Simulation summary

HISS gives Yb3LuCo8 [P-4m2] (remark: doubtful: it includes the strain energy of another functional's geometry) an enthalpy of mixing ΔH_mix from the Fd-3m end members YbCo2 and LuCo2 of -17.69 meV per atom.